Simulation summary

MoSrN<sub>3</sub> (space group P1, triclinic), substitutional tantalum on the molybdenum site (Ta<sub>Mo</sub>) (site 1 of 2), substitution level 1/6 by HSE06 hybrid DFT -> calculated widest DOS gap near the Fermi level E<sub>F</sub> 1.337 eV, calculated energy gap between occupied and unoccupied states 1.337 eV, M<sub>tot</sub> per cell 1 Bohr magnetons, maximum site-projected spin moment 0.219 Bohr magnetons
MnSrCs<sub>2</sub>Br<sub>6</sub> (space group P-3m1, trigonal), neutral lithium at an interstitial site (Li<sub>i</sub>), simulation box of 30 atoms by HSE06 hybrid DFT -> calculated widest DOS gap near the Fermi level E<sub>F</sub> 2.426 eV, calculated energy gap between occupied and unoccupied states 1.171 eV, M<sub>tot</sub> per cell 14 Bohr magnetons, maximum site-projected spin moment 4.662 Bohr magnetons
V<sub>2</sub>ZrCaO<sub>8</sub> (space group I-4m2, tetragonal), substitutional titanium on the vanadium site (Ti<sub>V</sub>) (site 1 of 2), substitution level 1/6 by r2SCAN meta-GGA -> calculated widest DOS gap near the Fermi level E<sub>F</sub> 2.947 eV, calculated energy gap between occupied and unoccupied states 0.000 eV
ordered PbS<sub>0.75</sub>Te<sub>0.25</sub> (space group Cmmm, orthorhombic) by HSE06 hybrid DFT -> calculated widest DOS gap near the Fermi level E<sub>F</sub> 0.625 eV, calculated energy gap between occupied and unoccupied states 0.625 eV